When the (110) surface of AlN in Fm-3m (ending in AlN over AlN, from the bulk band edges) is calculated with HSE06, the electron affinity is -0.22 eV. Measurements on AlN (phase not stated) find an electron affinity of 1.9 eV (clean surface, approximate). When B₃Ca₅FO₉(11-1) in Cm (Ca-terminated, with O beneath, from the bulk band edges) is calculated with r²SCAN, the ionization potential is 4.79 eV.